| crystal | space group | method | remark | result |
|---|---|---|---|---|
| rhombohedral Ca₄Pd₃AuAl₄Ge₄ | R3m, #160 | PET-MAD-S 1.6 (machine-learned potential) | - | c44 28.84 GPa; ω_max(Γ) of the simulation cell 350.9 1/cm; formation energy referenced to the R3m phases of CaPdAlGe and CaAuAlGe -2.998 meV per atom; VRH Poisson's ratio 0.289; polycrystalline P-wave velocity 4.603 km s⁻¹; shear sound speed (polycrystalline) 2.506 km s⁻¹ |
| MgYAl4 | P-3m1 | LDA | doubtful: it includes the strain energy of another functional's geometry | E_form -0.29 eV atom⁻¹ |